Simulation summary

When ThAl2 (space group P6/mmm) (+2.4% uniaxial strain along [0001], other dimensions held) is calculated with r2SCAN, the lowest optical phonon at the zone centre (negative if imaginary) is 134.2 cm⁻¹.
We ran PET-OMat-S (machine-learned potential) on the Ta-Nb-Al compound Ta2NbAl9 (space group Fmmm) and found that its lowest optical phonon at the zone centre (negative if imaginary) is 89.63 cm⁻¹.
We ran PET-OMat-S (machine-learned potential) on niobium manganese boride (NbMnB) (space group P-62m) and found that its lowest optical phonon at the zone centre (negative if imaginary) is 189.8 cm⁻¹.
We ran PBE on beta-Sn3N4 and found that its lowest optical phonon at the zone centre (negative if imaginary) is 54.85 cm⁻¹.
We ran PET-OMat-S (machine-learned potential) on ordered In0.75Ga0.25P (space group P-43m) (uniaxial strain ∥ [110]: -3.6%) and found that its lowest optical phonon at the zone centre (negative if imaginary) is 64.03 cm⁻¹.
We ran PBE+D3(BJ) on TiS2 (space group P-3m1) (+2.4% uniaxial strain along [1-100]) and found that its lowest optical phonon at the zone centre (negative if imaginary) is 153.9 cm⁻¹.
When ordered Ga0.5Al0.5P (space group P-4m2) (+1.5% [001] uniaxial strain, lateral dimensions fixed) is calculated with PBEsol, the lowest optical phonon at the zone centre (negative if imaginary) is 119.1 cm⁻¹, the mean electronic relative permittivity is 9.522 and the long-wavelength refractive index (mean over directions) is 3.086.
We ran PET-OMat-S (machine-learned potential) on SbSe3 (space group P4/mmm) (+3.6% shear deformation between [001] and [100]) and found that its lowest optical phonon at the zone centre (negative if imaginary) is 37.60 cm⁻¹.
We ran rVV10 on gallium nitride (GaN) (space group Fmm2) (under an applied pressure of 1.5 GPa) (remark: doubtful) and found that its lowest optical phonon at the zone centre (negative if imaginary) is -92.96 cm⁻¹.
When half-Heusler CuMgSb (space group F-43m) (+1.5% equibiaxial strain in (001), other strain components zero) is calculated with PBEsol, the lowest optical phonon at the zone centre (negative if imaginary) is 154.9 cm⁻¹.
We ran MACE-MPA-0 (machine-learned potential) on bismuth cobalt aluminum oxide (Bi2CoAlO6) (space group R3) and found that its lowest optical phonon at the zone centre (negative if imaginary) is 86.38 cm⁻¹.
We ran PBEsol on SiO2 (space group P6222) and found that its lowest optical phonon at the zone centre (negative if imaginary) is -64.26 cm⁻¹.
When lithium indium selenide (LiInSe2) (space group P3m1) is calculated with PBEsol, the lowest optical phonon at the zone centre (negative if imaginary) is 38.42 cm⁻¹.
We ran PBE on alpha-AlH3 ((0001)-plane biaxial strain: -1.6%) and found that its lowest optical phonon at the zone centre (negative if imaginary) is 304.6 cm⁻¹.
We ran PBEsol on manganese gold nickel germanide (MnAuNiGe) (space group F-43m) and found that its lowest optical phonon at the zone centre (negative if imaginary) is 79.02 cm⁻¹.
We ran PET-OMat-S (machine-learned potential) on RuRhCo2 (space group P4/mmm) and found that its lowest optical phonon at the zone centre (negative if imaginary) is 135.7 cm⁻¹.